DFT results

Q: What does ωB97X-D3(BJ) give for the transition state for the gas-phase ligand-exchange reaction HfH2F2 + SiH4 → HfH3F + SiH3F (singlet path)?
A: The bond-breaking Hf···F distance is 2.18 Å, the MBO of the breaking Hf–F bond is 0.37, the bond-breaking Si···H distance is 1.70 Å, the MBO of the breaking Si–H bond is 0.50, the distance between the Hf and H atoms of the bond being made is 1.97 Å and the Mayer bond order (MBO) of the Hf–H bond being formed is 0.44.